Computed values

ωB97M-V//ωB97X-D3(BJ) predicts that the gas-phase dissociation Re(O)H → ReH + O (remark: not checked against measurements; includes a large, rough spin-orbit shift; a ground state's spin is unsure) has a bond dissociation energy at 0 K of 6.20 eV.